Computed values

| Crystal | Space group | Functional | Bulk elastic modulus [GPa] |
|---|---|---|---|
| Cu2 Rh1 | Cmcm | DFT (r2SCAN) | 191 |
| Mn1 Ni2 Rh5 | I4/mmm | PET-OMat-S (machine-learned potential) | 123 |
| Ce2SeH4 | R-3m | MACE-MPA-0 (machine-learned potential) | 64 |
| PdFe15 | Pm-3m | MACE-MPA-0 (machine-learned potential) | 186 |
| Al1 Mg1 Ni2 | P6₃/mmc | DFT (PBEsol) | 106 |
| Cu1 Ir7 | Fm-3m | DFT (PBEsol) | 355 |
| L12 AgCu₃ | Pm-3m | DFT-LDA | 175 |
| Cu4 In3 Sb1 Sn2 | P3m1 | SevenNet-l3i5 (machine-learned potential) | 63 |